DFT results

CsBiO2 (No. 15) was studied in r²SCAN, where its 1D u_rms(Cs) at 0 K equals 0.048 angstrom, its 1D u_rms(Bi) at 0 K equals 0.038 angstrom and its 1D u_rms(O) at 0 K equals 0.068 angstrom. Within r²SCAN, AgZnMn4Se8 (No. 216) is found to have a 1D u_rms(Ag) at 0 K of 0.047 angstrom, a 1D u_rms(Zn) at 0 K of 0.049 angstrom, a 1D u_rms(Mn) at 0 K of 0.047 angstrom and a 1D u_rms(Se) at 0 K of 0.045 angstrom.